DFT results

FeCl2F (C2)
functional: r2SCAN+U
maximum magnetic moment on an individual atom: 3.89 μB
spontaneous magnetization: 0.00 T
FM stabilisation energy against the most favourable competing order: -130 meV per magnetic atom

Gd5Pd2 (C2/c)
functional: DFT-r2SCAN
maximum magnetic moment on an individual atom: 7.33 μB
spontaneous magnetization: 2.35 T
magnitude of the spin polarization at the Fermi level: 35 %
FM stabilisation energy against the most favourable competing order: 17 meV per magnetic atom
experiment: Gd5Pd2 (Fd-3m): saturation moment per atom 4.93 μB